{"compound": "V6MoRu5", "space_group": "Cmmm", "method": "r2SCAN", "elastic modulus c11 [GPa]": 398, "elastic modulus c12 [GPa]": 189, "elastic modulus c13 [GPa]": 166, "elastic modulus c22 [GPa]": 403, "elastic modulus c23 [GPa]": 162, "elastic modulus c33 [GPa]": 420}
{"compound": "CrAsO₄", "space_group": "Cmcm, orthorhombic", "method": "r2SCAN+U", "net magnetic moment μ [μB/atom]": 0.00}
{"compound": "KPbFe2Cl8", "space_group": "P1", "method": "HSE06", "computed band gap [eV]": 1.85}
{"compound": "matlockite-type PrOCl", "method": "r2SCAN shifted to the HSE06 gap", "RI at 589 nm (polarization ⊥ c)": 2.03, "refractive index at 589 nm for light polarized along c": 1.99}
{"compound": "VMnCo4Si2", "space_group": "R-3m", "method": "r2SCAN", "V–Co nearest-neighbor distance [Å]": 2.41, "Co–Si nearest-neighbor distance [Å]": 2.42, "Mn–Co nearest-neighbor distance [Å]": 2.44}
{"compound": "Sr₅YTe₆", "space_group": "C2/m, monoclinic", "method": "r2SCAN+rVV10", "plasma energy ħω_p [eV]": 2.36, "RMS Fermi velocity [×10⁵ m/s]": 5.51, "electrical resistivity times electron MFP [×10⁻¹⁶ Ω m²]": 49.9, "ħω_p,min [eV]": 2.24, "ħω_p (max) [eV]": 2.58, "resistivity–mean free path product along the best axis [×10⁻¹⁶ Ω m²]": 41.9}
{"compound": "Sr₃Ga₄", "space_group": "Cmcm, orthorhombic", "method": "r2SCAN", "interband ε2 at 0.5 eV": 84, "interband ε2 at 0.75 eV": 36, "interband ε2 at 1 eV": 25, "interband ε2 at 1.25 eV": 25, "interband ε2 at 1.5 eV": 25, "interband ε2 at 2 eV": 18}
{"compound": "SrPdInGa", "space_group": "R3m, rhombohedral", "method": "r2SCAN", "electric field gradient Vzz at Ga [×10²¹ V/m²]": 10.7, "asymmetry parameter η of the Ga EFG tensor": 0.00, "size of the Ga NMR quadrupolar coupling CQ [MHz]": 44.4, "Ga NQR frequency ν_NQR (highest line) [MHz]": 22.2}
{"compound": "C₂₁H₄₄LiN₃Si₂", "space_group": "P1, triclinic", "method": "r2SCAN+rVV10", "E_f [eV atom⁻¹]": -0.20}
{"compound": "Cs₃TlO₃", "space_group": "C2/m, monoclinic", "method": "r2SCAN+rVV10", "electron effective mass [m0]": 0.53}
{"compound": "KPu(PO₄)₂", "space_group": "C2/m, monoclinic", "method": "r2SCAN+U", "mean K Bader volume [Å³]": 21.4, "mean Pu Bader volume [Å³]": 14.8, "mean P Bader volume [Å³]": 3.0, "mean O Bader volume [Å³]": 17.4}
{"compound": "Ba₂Eu₂BiAsO", "space_group": "I4mm, tetragonal", "method": "r2SCAN+rVV10", "volume per atom [Å³ per atom]": 30.4}